* Ga₇NSb₆ (R3m): r2SCAN+SOC (remark: doubtful: it includes the strain energy of another functional's geometry) ΔE_f 0.0 eV per atom
* LiAlNb₂O₆ (Pmm2): r²SCAN ΔE_f -2.6 eV per atom
* B₃AsSb₂ (P3m1): PET-OMAD-S (machine-learned potential) ΔE_f 0.3 eV per atom
* CaMgAsCl (Pmm2): GGA-PBEsol ΔE_f -1.3 eV per atom